Computed values

[r²SCAN] ScTiGe (I4/mmm): mean imaginary dielectric constant ε₂ due to interband transitions at wavelengths of 800 to 2500 nm = 21
[r²SCAN] LaPd₂Au₂Zn (Cmmm): volume = 19.2 Å³/atom
[r²SCAN+U] CrMoF5 (P21/c): highest spin moment in any atom-centred sphere = 3.06 Bohr magnetons, relative energy of the lowest-lying non-altermagnetic spin structure (lowest altermagnet taken as zero) = -7.1 meV per magnetic atom
[r²SCAN+rVV10] C14H26NiO6 (P-1): effective mass of electrons = 21.00 m0
[GW (G0W0@r²SCAN)] Ge₈Te₇Se (R3m): quasiparticle residue at the top of the valence band = 0.76, quasiparticle weight at the conduction band minimum = 0.77, calculated E_gap with SO coupling = 0.52 eV
[r²SCAN+rVV10] Pt₂AuBi₈ (C2/m): free-carrier plasma frequency = 4.58 eV, RMS Fermi velocity = 7.01 ×10⁵ m/s, ρ0 × λ = 17.9 ×10⁻¹⁶ Ω m², lowest plasma frequency ωp = 4.19 eV, Drude plasma energy (maximum over directions) = 4.79 eV, resistivity × MFP along the best axis = 16.6 ×10⁻¹⁶ Ω m²
[HSE06] NiHfBr6 (P-31c): calculated lowest direct bandgap = 3.72 eV, calculated E_gap with SO coupling = 3.58 eV
[r²SCAN] CaZr2Zn6 (P6/mmm): absorptive part of the interband relative permittivity at 3 eV = 8.2, absorptive part of the interband relative permittivity at 5 eV = 11
[r²SCAN+rVV10] Rb3TeF (Pm-3m): calculated smallest direct gap including spin–orbit coupling (SOC) = 2.63 eV
[r²SCAN] Y₂Mo₂Si₂C (C2/m): electronic DOS at the Fermi energy = 0.24 per eV per atom
[r²SCAN] Mn₆Si₅ (Ibam): Mn 3d PDOS at EF (states/eV/Mn atom) = 0.43, Si 3p PDOS at EF (states/eV/Si atom) = 0.097
[HSE06] CsZn2SbBr8 (R-3): calculated band gap Eg = 3.50 eV
[r²SCAN] Y₃Ge₄ (Cmcm) (remark: metallic, and in good metals electrons carry most of the heat): B/G ratio = 1.50, longitudinal wave velocity = 5.04 km s⁻¹, vt = 3.00 km s⁻¹, mean sound velocity vm = 3.32 km s⁻¹, Debye characteristic temperature = 352 K, minimum lattice thermal conductivity κ_min = 0.78 W m-1 K-1
[r²SCAN+rVV10] K4PbCl6 (R-3c): volume = 29.9 Å³/atom
[r²SCAN+rVV10] Ba₂As₃ (P2₁/c): effective mass of electrons = 0.85 m0
[r²SCAN] SrCa₅Mg₃ (P6₃/mcm): electronic DOS at the Fermi energy = 0.90 per eV per atom